DFT results

ωB97M-V//ωB97X-D3(BJ) gives SO(OH)2 → SO(OH) + OH (gas phase) (parent molecule: sulfurous acid) (remark: not checked against measurements) a bond dissociation energy at 0 K of 3.14 eV.

PBEsol on r²SCAN+rVV10 geometries predicts that a (001) superlattice of rutile TiO2 and SnO2 (5 and 1 cation planes in turn, stress-free, space group Cmcm, the ideal rutile cell's axes a ≤ b) (remark: not checked against measurements; the rutile cell can't hold a distortion that may lower it) has an a-axis Born effective charge averaged over the Ti atoms of 6.07 e, a mean titanium dynamical effective charge along the b axis of 6.07 e, a mean Z*_cc(Ti) of 7.20 e, an a-axis Born effective charge averaged over the Sn atoms of 4.63 e, a mean tin dynamical effective charge along the b axis of 4.63 e and a mean Z*_cc(Sn) of 5.54 e.

r²SCAN+rVV10 predicts that the reaction OH* + EtSH → SEt* + H2O (EtSH = ethanethiol) on non-crystalline HfO2 with 6.7 surface OH groups per square nanometer (1.19 nm² surface unit cell) (remark: not checked against measurements; one patch of a glass that a learned potential made) has an adsorbed-product state energy with respect to the isolated reactants of -0.84 eV, an overall energy change of reaction from isolated reactants to isolated products of 0.13 eV, an annealed-surface reaction energy, separated reactants to separated products of 0.02 eV and an energy of desorption of the volatile product of 0.96 eV.

optB88-vdW//rev-vdW-DF2 predicts that Ru(CH2CHCHCH2)(CO)_ads on ruthenium (0001) (remark: the same calculation in rev-vdW-DF2 missed its lab check) has a formation energy taking Ru(s), CH4(g), H2O(g) and H2(g) as the reference states of 4.32 eV.

r²SCAN+rVV10 gives a free-standing (100) film of 6 cation layers cut from rutile (P42/mnm) SnO2 (at +2% biaxial strain, bare) (remark: not checked against measurements) a mean bond length in cation plane 1 from each surface, averaged over both sides of 2.058 Å, a mean bond length in cation plane 2 from each surface, averaged over both sides of 2.072 Å and a mean bond length in cation plane 3 from each surface, averaged over both sides of 2.074 Å.

rev-vdW-DF2 gives rhodium (211) substrate carrying an adsorbed layer of atomic hydrogen (1.07 nm² surface supercell) (remark: lies above a mixture of thinner and denser layers in rev-vdW-DF2) a work function Φ at 15.0 nm⁻² of 5.66 eV and an average Bader charge per adsorbate at a coverage of 15.0 nm⁻² of -0.13 e.

transition-state theory on optB88-vdW//r²SCAN+rVV10 predicts that the reaction [C5H7O2]* + MoCp2H2 → H* + [C5H7O2]MoH(C5H5)2* (MoCp2H2 = bis(cyclopentadienyl)dihydridomolybdenum) at a full inhibitor layer of acetylacetone (enol) (bound by Hacac → C5H7O2* + ½ H2; 3.3 per nm²) on bare (110) face of molybdenum (surface cell area 1.54 nm², p = 10 Pa) (remark: not checked against measurements; from a constrained structure, not a true saddle; its electronic state is in doubt; with estimated vibrations) has a log k (base 10, k in s⁻¹) for the surface reaction from the adsorbed state at 250 °C of -48.9.

transition-state theory on PBE0-D3(BJ) predicts that the gas-phase reaction Ti(NEtMe)4 + H2O → Ti(NEtMe)3(OH) + HNEtMe (remark: not checked against measurements; the barrier from the reactants' complex may be much higher) has a log10 of the reaction frequency per molecule (s⁻¹) in 100 Pa of co-reactant at 200 °C of 0.1, a log10 of the reaction frequency per molecule (s⁻¹) in 100 Pa of co-reactant at 300 °C of 0.3 and a log10 of the reaction frequency per molecule (s⁻¹) in 100 Pa of co-reactant at 400 °C of 0.5.

ωB97X-D3(BJ) gives the bimolecular gas-phase exchange SiH3N(CH3)2 + Al(CH3)2Cl → SiH2ClN(CH3)2 + AlH(CH3)2 a d(Si–Cl) of the new bond in the first product of 2.07 Å, a Mayer bond index for the Si-Cl bond formed in the first product of 1.11, a Si Hirshfeld charge (first product) of 0.36 e, a length of the newly formed Al–H bond in the second product of 1.59 Å, an Al–H Mayer bond order in the second product (new bond) of 0.94 and a partial atomic charge of aluminum in the second product (Hirshfeld method) of 0.55 e.

rev-vdW-DF2//r²SCAN+rVV10 predicts that the reaction Zr* + 4 F* + THF(g) → Zr vacancy + ZrF4(THF)(g) at a top Zr atom (originally bonded to 6 F) on β-ZrF4(100) slab (surface unit cell of 1.54 nm²) (remark: not checked against measurements) has an overall ΔE per removed atom of 1.67 eV.

r2SCAN predicts that the N-Si pair (N_{O}–Si_{Zn}) in wurtzite ZnO (charge +1, atom: O with 1 Si at 1.69 Å and 3 Zn at 2.09 to 2.14 Å, 1.7 Å from the defect) has a net Bader charge on O in the ground state of -1.48 e and an O Bader charge variation ΔQ with respect to the perfect lattice of -0.21 e.

DD-PBE0 on HSE06 geometries predicts that a vacancy of Ga in InGaZnO4 [P2/m] (Ga and Zn ordered in rows, charge 0, spin 1/2, about C1 symmetry, nucleus: In with 6 O at 2.13 to 2.22 Å, 4.74 Å from the atom with the most spin) (remark: the state is in doubt) has an atomic spin population (Voronoi partitioning) of 0.000 electrons.